| compound | symmetry | method | formation energy [eV per atom] | measured |
|---|---|---|---|---|
| LiSr12Cu11Sc12Se36 | Imm2 | r²SCAN | -1.7 | - |
| Pt15Sc16RhO56 | R-3m | r²SCAN | -2.2 | - |
| Nd4C2O | R-3m | r²SCAN+D4 | -1.1 | - |
| AgAsTeO6 | P-31c | r²SCAN | -1.0 | - |
| TaBe8Sn3Si4As16 | I-4 | r²SCAN | -0.2 | - |
| Ca2Pb3O8 | C2/m | r²SCAN | -1.7 | - |
| ordered Ba0.9375Sr0.0625Zr0.25Ti0.75O3 | R3m | HSE | -3.3 | - |
| cryolite-type Na3CuF6 | - | r²SCAN+U+rVV10 | -2.5 | - |
| RbAl2Ge2 | I4/mmm | r²SCAN | -0.2 | - |
| ordered Hf0.5Zr0.5Ru | Fm-3m | r²SCAN | -0.8 | - |
| Mg32C15As | Im-3m | r²SCANh | 0.1 | - |
| Hg(SH)Br | P63mc | r²SCAN+rVV10 | -0.3 | - |
| Li3Ce4O4S4 | I-42m | r²SCAN | -2.8 | - |
| Mg16Zn8PoSe15S8 | P1 | r²SCANh | -1.3 | - |
| Hf2TaRu5B2 | P4/mbm | r²SCAN | -0.8 | - |
| WN | Fm-3m | r²SCAN | 0.3 | WN (δ, WC-type, P-6m2): formation enthalpy -24.5 kJ/mol (298 K) |